Compound; Space group; System; Functional; Distance between the Sn-O neighbours that the load stretches most (at 0% tensile strain) [Å]; Distance between the Sn-O neighbours that the load stretches most (at 1% tensile strain) [Å]; Distance between the Sn-O neighbours that the load stretches most (at 2.5% tensile strain) [Å]; Distance between the Sn-O neighbours that the load stretches most (at 5% tensile strain) [Å]; Distance between the Sn-O neighbours that the load stretches most (at 7.5% tensile strain) [Å]; Distance between the Sn-O neighbours that the load stretches most (at 10% tensile strain) [Å]
SnO2; P42/mnm; rutile-type structure, in tension along [100], other stresses relaxed; DFT (r2SCAN); 2.060; 2.065; 2.072; 2.086; 2.105; 2.126